According to optB86b-vdW, a tetragonal NiCuAl2(110) slab in P4/mmm, #123 (8.3 Å thick film) has a DOS within ~0.2 eV of EF of 0.379 states/eV per atom. At the GGA-PBEsol level, a γ-Nb4N3(100) slab in I4/mmm, #139 (8.7 Å thick film) shows a DOS within ~0.2 eV of EF of 0.578 states/eV per atom. At the GGA-PBEsol level, an orthorhombic AgAuPdSn(100) slab in Pmn21, #31 (4.7 Å thick film) shows a DOS within ~0.2 eV of EF of 0.480 states/eV per atom. At the LDA level, a rock-salt HfC(110) slab in Fm-3m, #225 (13.0 Å thick film) shows a DOS within ~0.2 eV of EF of 0.319 states/eV per atom. According to GGA-PBEsol, the (010) surface of RhCoPt2 in C2/m (4.0 Å film) has a DOS within ~0.2 eV of EF of 1.566 states/eV per atom, a spin polarization ratio near the Fermi energy of -39.05 % and a maximum spin magnetic moment on a single atom of 2.111 μB. According to LDA, a trigonal Mo3CrN4(10-10) slab in P-3m1, #164 (9.8 Å thick film) (remark: doubtful) has a DOS within ~0.2 eV of EF of 0.585 states/eV per atom. According to LDA, the (10-10) surface of NiPt in R-3m (3.8 Å film) has a DOS within ~0.2 eV of EF of 1.909 states/eV per atom, a spin polarization ratio near the Fermi energy of -39.00 % and a maximum spin magnetic moment on a single atom of 0.786 μB. At the PBE+D3(BJ) level, NbSnPtS6 in Cm shows a DOS within ~0.2 eV of EF of 0.401 states/eV per atom. At the r²SCAN level, the (001) surface of pyrite-type NiS2 in Pa-3 (5.5 Å film) shows a DOS within ~0.2 eV of EF of 0.426 states/eV per atom. At the GGA-PBEsol level, an orthorhombic PdNiGe2(100) slab in Pmn21, #31 (3.6 Å thick film) shows a DOS within ~0.2 eV of EF of 0.573 states/eV per atom. According to WC, CsCl-type LuAu has a DOS within ~0.2 eV of EF of 0.483 states/eV per atom and a mean Fermi velocity ⟨vF⟩ of 7.233 10⁵ m/s. At the LDA level, the (010) surface of MnPd4Zn in P21/m (6.2 Å film) (remark: not the ground state) shows a DOS within ~0.2 eV of EF of 0.409 states/eV per atom and a maximum spin magnetic moment on a single atom of 4.314 μB.